| Compound | Case | Method | Remark | Result |
|---|---|---|---|---|
| Si dangling bond (backed by two Si and one O) near the interface of SiO2 on Si(001) (model 3) | 0.7 Å into the Si from interface 2, total charge 0, reaction: Si• + H2 → Si-H + H | LC-ωPBE | one path at one site in one model; the released atom ends up bonded, not free; the same calculation in HSE06 missed its lab check | formation energy of the initial state from the neutral dangling bond and gas-phase H2 0.58 eV; E_TS relative to neutral DB + H2(g) 1.33 eV; formation energy of the final state from the neutral dangling bond and gas-phase H2 0.58 eV; reaction energy at infinite separation of reactants and products 1.09 eV |
| C dangling bond (backed by three Si, a C adatom over a second-layer C) near the interface of SiO2 on the polar faces of 4H-SiC | 0.5 Å into the amorphous SiO2 from interface 1, the Si face, (0001), of 4H-SiC against SiO2, total charge 0, reaction: C• + H2 → C-H + H | r2SCAN | one path at one site in one model; the released atom ends up bonded, not free; the same calculation in HSE06 missed its lab check | formation energy of the initial state from the neutral dangling bond and gas-phase H2 0.05 eV; E_TS relative to neutral DB + H2(g) 0.61 eV; formation energy of the final state from the neutral dangling bond and gas-phase H2 -2.09 eV; reaction energy at infinite separation of reactants and products 0.09 eV |
| a Si dangling bond (backed by two Si and one O) near the interface of Al-doped HfO2/SiO2 on Si(001) | 0.5 Å into the Si from interface 1, the upper (001) face of Si against SiO2, total charge 0, reaction: Si• + H2 → Si-H + H | r2SCAN | one path at one site in one model; the same calculation in HSE06 missed its lab check | formation energy of the initial state from the neutral dangling bond and gas-phase H2 0.05 eV; E_TS relative to neutral DB + H2(g) 0.94 eV; reaction energy at infinite separation of reactants and products 1.01 eV |